First-principles data

r2SCAN + spin-orbit coupling predicts that holes in Ca(HF2)2 (Fddd) (remark: The holes are so heavy that they may hop rather than move in bands, which the calculation assumes) has a S at carrier concentration 1e+18 cm⁻³ and T = 900 K of 899 uV/K, a S at carrier concentration 1e+19 cm⁻³ and T = 900 K of 701 uV/K, a S at carrier concentration 1e+20 cm⁻³ and T = 900 K of 502 uV/K and a S at carrier concentration 1e+21 cm⁻³ and T = 900 K of 306 uV/K.

r2SCAN+rVV10 gives Bi2InS4 (Pbam) (remark: has imaginary modes) a minimum phonon frequency (negative if imaginary) of -90 cm-1 and an ω_max of 278 cm-1.